1. Pd5Au5Al2 [C2/m]: DFT-r2SCAN real part of the dielectric function at 633 nm -8.1, imaginary part of the relative permittivity at 633 nm 14
2. ZnTaTi2 [No. 123]: DFT-r2SCAN real part of the dielectric function at 633 nm 0.94, imaginary part of the relative permittivity at 633 nm 19
3. MgY3O [No. 221]: DFT-r2SCAN real part of the dielectric function at 633 nm 4.6, imaginary part of the relative permittivity at 633 nm 16
4. AgPd4La [No. 216]: DFT-r2SCAN real part of the dielectric function at 633 nm 1.1, imaginary part of the relative permittivity at 633 nm 18
5. WScC2 [No. 194]: DFT-r2SCAN real part of the dielectric function at 633 nm 7.7, imaginary part of the relative permittivity at 633 nm 11
6. Au4SrBa3 [No. 229]: DFT-r2SCAN real part of the dielectric function at 633 nm -3.2, imaginary part of the relative permittivity at 633 nm 7.0
7. SnAu5Ag6 [No. 71]: DFT-r2SCAN real part of the dielectric function at 633 nm -19, imaginary part of the relative permittivity at 633 nm 8.9
8. VCo3Ni4 [I4/mmm]: DFT-r2SCAN real part of the dielectric function at 633 nm -10, imaginary part of the relative permittivity at 633 nm 45
9. Ga3NiZr3 [No. 12]: DFT-r2SCAN real part of the dielectric function at 633 nm 1.3, imaginary part of the relative permittivity at 633 nm 16
10. Al6W [No. 63]: DFT-r2SCAN real part of the dielectric function at 633 nm 16, imaginary part of the relative permittivity at 633 nm 27
11. Cu4La5P4O4Cl2 [No. 139]: DFT-r2SCAN real part of the dielectric function at 633 nm 9.9, imaginary part of the relative permittivity at 633 nm 2.7
12. BiGa4In2 [No. 10]: DFT-r2SCAN real part of the dielectric function at 633 nm -43, imaginary part of the relative permittivity at 633 nm 27
13. Ni2Ti2GeSb [No. 122]: DFT-r2SCAN real part of the dielectric function at 633 nm 22, imaginary part of the relative permittivity at 633 nm 17
14. SnIrV6 [No. 200]: DFT-r2SCAN real part of the dielectric function at 633 nm -2.1, imaginary part of the relative permittivity at 633 nm 34
15. Zr2FeZn [P4/mmm]: DFT-r2SCAN real part of the dielectric function at 633 nm 5.8, imaginary part of the relative permittivity at 633 nm 19
16. IrCo2ScB [No. 123]: DFT-r2SCAN real part of the dielectric function at 633 nm 8.5, imaginary part of the relative permittivity at 633 nm 23